Simulation summary

Formula; Case; Theory; Remark; Binding energy of the Ir 4f7/2 photoemission line (zero at the Fermi level, calibrated using one measured line) [eV]; Ir 4f7/2 binding energy shift relative to the substrate peak [eV]; Initial-state part of BE(Ir 4f7/2) − BE(substrate Ir 4f7/2) [eV]; Final-state contribution to the Ir 4f7/2 core-level shift relative to the substrate peak [eV]
bare Ir(111); "surface Ir atom (bonded to 9 Ir, and to O of the adsorbate; 0.1 Å above the adsorbate-free surface's top heavy atom; one of 3 alike) beside the adsorbed product of the step OMe* → O* + CH3* (earlier: OMe is adsorbed alone), coverage 0.98 per nm²"; r²SCAN ΔSCF on r²SCAN+rVV10 geometries; the product may have lower forms; 60.58; -0.23; -0.25; 0.02